DFT results

Li4FeP2 in Immm was studied in MACE-MPA-0 (machine-learned potential) (remark: without LO-TO splitting), where its highest phonon wavenumber at q = 0 (without LO–TO splitting) equals 418 cm-1.
Within HSE, K2BaSnI6 in R3 is found to have a theoretical smallest valence-to-conduction band gap at the same k-point of 3.676 eV.
Within r²SCAN+D3(BJ), PtTiNb2S8 in P3m1 is found to have a lattice constant a of 3.424 Å, a unit cell dimension c of 22.75 Å, a calculated density of 4.928 g cm⁻³, a mean NN distance of 2.437 Å, a shortest S nearest-neighbour distance of 2.363 Å and a longest S–X distance (X = first-shell neighbor) of 2.483 Å.
Al₃In₂NP₄ in R3m (cell parameters taken from Ga₂Al₃NP₄) was studied in TASK, where its theoretical band gap Eg equals 1.0 eV.
Within r²SCAN+rVV10, Mo₂Te₈TiW in Imm2 (-1.2% axial strain in the [010] direction) is found to have a longest Mo–X distance (X = first-shell neighbor) of 2.736 Å and an average lateral strain of 0.131 %.
Within MGGAC, ErIrSi₃ in I4mm (+1.6% axial strain in the [001] direction) is found to have a magnetization M of 0.5 μ_B/atom.
C₅NbSi₃Ti in P3m1 (+0.5% axial strain in the [0001] direction) was studied in GGA-PBEsol, where its DOS near EF (about ±0.2 eV) equals 0.317 states/eV per atom, its E(ε) − E(0) equals 0.241 meV atom⁻¹ and its stress along the uniaxial loading direction (positive for tension) equals 1.613 GPa.
Within r²SCAN, CoGeV in Pnma (-0.8% isotropic strain within the (001) plane) is found to have a lattice constant a of 5.975 Å, a lattice parameter b of 3.603 Å, a unit cell dimension c of 6.949 Å, a calculated density of 8.104 g cm⁻³, a mean NN distance of 2.366 Å and a shortest Co nearest-neighbour distance of 2.289 Å.
Within HSE, PbBiSbB2O7 in R3 (on the lattice of BaBiSbB2O7) is found to have a mean NN distance of 1.667 Å and an average distance from the Pb site to its 6 nearest neighbors of 2.700 Å.
Within HSE12, TiNi5Cu2 in I4/mmm (-0.8% biaxial strain in the (001) plane) is found to have a DOS near EF (about ±0.2 eV) of 0.217 states/eV per atom, an E(ε) − E(0) of 0.798 meV atom⁻¹ and an avg. in-plane stress (+ = tension) of -1.405 GPa.
C₆H₁₈I₂N₂Pd in C2/m was studied in r²SCAN+rVV10, where its formation energy from the elements equals -0.3 eV per atom.
Within HSE12, HfMnSb₂ in P3̄m1 is found to have a magnetization M of 1.2 μ_B/atom.
ordered RbTe₀.₇₅Se₀.₂₅ in Pm (-3% isotropic strain within the (001) plane) was studied in HSE, where its conduction-band effective mass equals 0.81 m_0.
Within r²SCAN, LaNbS₄ in I4₁/a is found to have a mean atomic volume of 25 Å^3/atom.
Within vdW-DF-C09, CuLa₂Sn₆ in Amm2 (+1% isotropic strain within the (001) plane) is found to have a DOS near EF (about ±0.2 eV) of 0.287 states/eV per atom.
Within HISS+SOC, Cd₂PbSSe₂ in Imm2 is found to have a theoretical smallest valence-to-conduction band gap at the same k-point of 1.840 eV and a hole effective mass mh* harmonically averaged over directions of 0.838 m_0.
Within r²SCAN, Al₅Co₄Mn in P4/mmm (cell parameters taken from MnCo₄Ga₅) is found to have a DOS near EF (about ±0.2 eV) of 0.305 states/eV per atom, a spin polarization near EF of 15.40 % and a maximum local spin moment of 2.681 Bohr magnetons.
Sn2H2Cl4 in P21/c (at 2 GPa) was studied in rVV10, where its mean atomic volume equals 22 Å^3/atom.
Ba₂F₂O₃Ti in P4/nmm was studied in SevenNet-l3i5 (machine-learned potential), where its minimum optical phonon frequency ω_min at the Γ point (imaginary modes negative) equals 41.80 cm-1.
Ag₂AlHgSc₄ in R3̄m (cell parameters taken from Sc₄Ag₂ZnAl) was studied in r²SCAN, where its DOS near EF (about ±0.2 eV) equals 0.697 states/eV per atom, its Hill shear modulus equals 36.47 GPa, its Young's modulus (Voigt–Reuss–Hill average) equals 97.65 GPa, its c11 equals 169.6 GPa, its c12 equals 73.92 GPa and its c13 equals 58.14 GPa.
Within rev-vdW-DF2, CrMnSe₄ in C2/m is found to have a DOS near EF (about ±0.2 eV) of 0.405 states/eV per atom, a spin polarization near EF of 51.48 % and a maximum local spin moment of 2.943 Bohr magnetons.
Cr₄HfTa₃ in P4/mmm was studied in PET-OMat-S (machine-learned potential) (remark: without LO-TO splitting), where its highest phonon wavenumber at q = 0 (without LO–TO splitting) equals 249 cm-1.
Within GGA-PBEsol, Cu₂Nb₅ in I4/mmm is found to have a mean atomic volume of 16 Å^3/atom.
Sc2HfTiRu2Co2 in P4mm (+3.38% shear strain between [001] and [110]) was studied in DFT-LDA, where its magnetization M equals 0.0 μ_B/atom.